Zr3N2 (R-3m) by LDA → electronic density of states near the Fermi level (within about 0.2 eV) 0.534 states/eV per atom
MgLa2ZrO6 (C2/m) by r2SCAN → ε_s 35.2
AlTe (Fmm2) by HSE12 → theoretical energy band gap 1.71 eV
Pd3MoSe5 (R3) by PBEsol → electronic density of states near the Fermi level (within about 0.2 eV) 0.524 states/eV per atom, Hill shear modulus 17.38 GPa, Hill-averaged Young's modulus 49.14 GPa, elastic constant C11 144.8 GPa, elastic constant C12 85.57 GPa, elastic constant C13 69.61 GPa